First-principles data

Formula	Space group	Functional	Result
manganese nickel germanide MnNi12Ge3	#123	r²SCAN	local magnetic moment on Mn 3.60 Bohr magnetons
lead plutonium telluride Pb4PuTe5	#139	r2SCAN+rVV10	local magnetic moment on Pu 5.45 Bohr magnetons
Ac2MnInO6	C2/m	r2SCAN+U	local magnetic moment on Mn 3.35 Bohr magnetons
Tl2AmP4O12	#82	r²SCAN	local magnetic moment on Am 6.31 Bohr magnetons